Simulation summary

Sn$_3$Be$_2$Se$_3$S$_3$Cl$_4$ (P2/m, monoclinic); DD-r2SCANH with spin-orbit coupling; excess of the least direct gap over the band gap by DD-r2SCANH 0.36 eV
CuLaTe$_2$ (Pnma, orthorhombic); DD-r2SCANH with spin-orbit coupling; excess of the least direct gap over the band gap by DD-r2SCANH 0.00 eV
Zn$_3$Hg$_3$Se$_4$S$_2$ (Fdd2, orthorhombic); DD-r2SCANH with spin-orbit coupling; excess of the least direct gap over the band gap by DD-r2SCANH 0.00 eV
Li2MgBr4 (Fmmm); DD-r2SCANH with spin-orbit coupling; excess of the least direct gap over the band gap by DD-r2SCANH 0.05 eV
Al12O17 (Cmcm); DD-r2SCANH; excess of the least direct gap over the band gap by DD-r2SCANH 0.13 eV
VCuK$_2$Se$_4$ (Fddd, orthorhombic); DD-r2SCANH with spin-orbit coupling; excess of the least direct gap over the band gap by DD-r2SCANH 0.30 eV
Zr$_{10}$Hf$_5$YO$_{29}$F (P1, triclinic); DD-r2SCANH with spin-orbit coupling; excess of the least direct gap over the band gap by DD-r2SCANH 0.09 eV
zinc zirconate (R3c, rhombohedral); DD-r2SCANH with spin-orbit coupling; excess of the least direct gap over the band gap by DD-r2SCANH 0.00 eV